Calculated properties

LuAu3 in Pmmn; r2SCAN; bandwidth of hyperbolic dispersion: 0.00 eV; average imaginary part of the interband relative permittivity (800–2500 nm): 38
CaNiSn₃ in No. 65; r2SCAN; E_f: -0.41 eV/atom
Y2MgPt3Si4 in P-4m2; r2SCAN; Pt–Si nearest-neighbor distance: 2.39 Å; Mg–Si nearest-neighbor distance: 2.57 Å; Y–Si nearest-neighbor distance: 3.12 Å
Co(SO₄)₂ in No. 1; r2SCAN+U; calculated E_gap: 0.31 eV
CaRh2GaSi in P4/nmm; r2SCAN; ε′(633 nm): -7.3; imaginary dielectric function ε_2(633 nm): 15
AgRhS2 in P63/mmc; r2SCAN; E_f: -0.47 eV/atom
Y₂Ni₂In in No. 65; r2SCAN; mean Bader basin volume V_Bader of Y: 16.1 Å3; mean Bader basin volume V_Bader of Ni: 19.1 Å3; mean Bader basin volume V_Bader of In: 31.4 Å3
Na₂CaTiO₄ in No. 121; r2SCAN; electron mass m* in the basal (ab) plane: 0.76 mₑ; electron effective mass along c: 0.62 mₑ